DFT results

Ca5Al2P6 (calcium aluminum phosphide) [Pbam, No. 55], interstitial H by r2SCAN with HSE06 band edges (remark: further charges may be stable) -> charge-state transition level (+1/−1) referenced to the VBM 0.59 eV, charge-state transition level (+1/−1) under the CBM 0.60 eV
m-zirconium dioxide, pair made of Cl replacing O and Hf replacing Zr by DFT-HSE06 (remark: Cl_O–Hf_Zr(+3) has rearranged away from the named sites; the host may rearrange around Cl_O–Hf_Zr(+3)) -> charge-state transition level (+3/+1) referenced to the VBM 0.56 eV, charge-state transition level (+3/+1) under the CBM 4.65 eV